K3NaOs2O8 (P-3m1)
functional: r2SCAN shifted to the HSE06 gap
long-wavelength limit of the optical refractive index n_∞: 1.87
ε_inf: 3.48
RI at 589 nm: 1.97
birefringence in the long-wavelength limit: 0.077
optical anisotropy Δn (589 nm): 0.078
direct absorption edge (α = 1 μm⁻¹): 2.50 eV

SrB2Se4 (P21/c)
functional: DFT (r2SCAN)
bulk modulus: 41 GPa

Hf2ZrZn (P4mm)
functional: DFT (r2SCAN)
width of the hyperbolic region: 0.00 eV
average imaginary part of the interband relative permittivity (800–2500 nm): 34

BaIr3Zn2 (P6/mmm)
functional: DFT (r2SCAN)
magnetic moment: 0.13 Bohr magnetons per atom

SrPO3F (P21/c)
functional: DFT (r2SCAN)
volume per atom: 13.6 Å3/atom

SrCaPd5As2 (P4/mmm)
functional: DFT (r2SCAN)
imaginary part of the interband dielectric function at 0.5 eV: 58
imaginary part of the interband dielectric function at 0.75 eV: 45
imaginary part of the interband dielectric function at 1 eV: 33
imaginary part of the interband dielectric function at 1.25 eV: 13
imaginary part of the interband dielectric function at 1.5 eV: 11
imaginary part of the interband dielectric function at 2 eV: 12

PbV2Cl6 (P-31m)
functional: r2SCAN+U+rVV10 shifted to the HSE06 gap
refractive index perpendicular to the c axis at 589 nm: 2.02
index of refraction for c-polarized light (589 nm): 2.03

NbCoB2 (Pnma)
functional: DFT (r2SCAN)
Nb 4d orbital occupancy per atom: 4.1
Nb 4d-band center vs. E_F (occupied states): -3.74 eV
Co 3d orbital occupancy per atom: 7.7
Co 3d-band center vs. E_F (occupied states): -2.83 eV
B 2p orbital occupancy per atom: 2.6
B 2p-band center vs. E_F (occupied states): -5.00 eV

TlAgTcCl6 (P-31c)
functional: r2SCAN+rVV10
maximum sphere-projected spin moment: 2.02 μ_B

Hf2NiCu3Ga2 (P3m1)
functional: DFT (r2SCAN)
bulk modulus: 154 GPa

Y5Au2Te2 (Cmce)
functional: r2SCAN+rVV10
Drude plasma energy ħΩ_p: 1.33 eV
RMS Fermi velocity: 1.66 ×10⁵ m/s
resistivity–mean free path product (ρλ): 51.4 ×10⁻¹⁶ Ω m²
minimum plasma frequency: 0.97 eV
maximum plasma frequency: 1.56 eV
resistivity scaling figure of merit ρλ for the best axis: 38.3 ×10⁻¹⁶ Ω m²

NiPd3Te2 (Ibam)
functional: DFT (r2SCAN)
volume per atom: 18.1 Å3/atom

Rb2Li2PdO4 (C2/m)
functional: DFT (r2SCAN)
E_hull: 4 meV/atom
E_coh per atom: 3.62 eV atom⁻¹
theoretical density: 5.08 g/cc

TiRhAl (P-62m)
functional: DFT (r2SCAN)
average Bader charge of Ti: 1.38 e
average Bader charge of Rh: -2.81 e
average Bader charge of Al: 1.43 e

BaAg2F8 (I-4)
functional: DFT (r2SCAN)
formation energy: -2.06 eV atom⁻¹

Ti2VZn (P4/mmm)
functional: DFT (r2SCAN)
logarithmic volume derivative of the magnetic moment: 1.39
bulk modulus (K): 121 GPa